Calculated properties

a mean-field microkinetic model on r2SCAN+rVV10//rev-vdW-DF2 (worse than guessing on published processes) run on thermal ALD of Ir on Ir(100) from Ir(CH2CHCH2)3, then NH3, doses: 10 Pa for 2 s then 100 Pa for 10 s, with 5 s purges (remark: this model missed its lab check; the model has no sink for the precursor's carbon, so any that stays limits growth; saturation is unsure, as dense layers rebuild the surface; no growth of Ir, with solid C favoured; that may be false, as this functional puts deposition too far uphill) finished: net Ir growth per cycle (100 °C) = 0.00 atoms/nm², net Ir growth per cycle (200 °C) = 0.00 atoms/nm², net Ir growth per cycle (300 °C) = 0.0064 atoms/nm²